According to LDA on rescaled PBEsol geometries, the open step along [11-2] on the (111) surface of Cu (Fm-3m) (unreconstructed, one layer high) (remark: not checked against measurements; fitted to a few narrow terraces) has a step-step repulsion coefficient A (in an energy per length of A/w² for terraces of width w) of 115 meV Å.